Calculated properties

the gas-phase reaction Ni(Me-amd)2 → Ni(Me-amd) + Me-amd, Me-amd: N,N'-dimethylacetamidinate by a collision-limit estimate on PBE0-D3(BJ) with Lindemann falloff (remark: not checked against measurements) → log10 of the upper-bound rate coefficient in s⁻¹ (300 °C, 100 Pa N2 buffer gas) -10.3
a-InGaZnO4 at a low density of 4.75 g/cm³, Ga atom (bonded to 4 O at 1.83 to 1.90 Å) (the lower in coupling of 2 such), pristine structure from quench run 3 by HSE06 on r2SCAN geometries (remark: such values missed their lab check; a learned potential made the glass) → ⁷¹Ga quadrupole coupling constant (C_Q) -18.8 MHz
interface model of orthorhombic Hf0.5Zr0.5O2(100) on a-SiO2, Zr atom (bonded to 7 O at 2.04 to 2.25 Å; 6.3 Å into the orthorhombic Hf0.5Zr0.5O2 from the interface) in a stack by DFT-HSE06 (remark: one small model of the interface; the alloy is an ordered stand-in) → IAO partial charge on Zr in the ground state 1.61 e
bilayer of PtSSe (S-Pt-Se from the bottom) on H-MoTe2 midway between AbA BaC and AbA CbA stacking, sites labeled bottom to top, uppercase for anions and lowercase for cations, strained to the same lattice parameter by rev-vdW-DF2 (remark: not checked against measurements; sensitive to the choice of valence shells) → stacking energy relative to AbA BaC 23.46 meV per unit cell, interlayer gap Δz between the interfacial atomic planes 3.206 Å